Crystal	Space group	Case	Functional	Energy difference ΔE with respect to the unstrained lattice [meV per atom]	Uniaxial normal stress (compression negative) [GPa]
KLiBi2O6	R32	-2% uniaxial strain along [1-100]	CHGNet 0.3.0+D3(BJ) (machine-learned potential)	-1.517	-2.425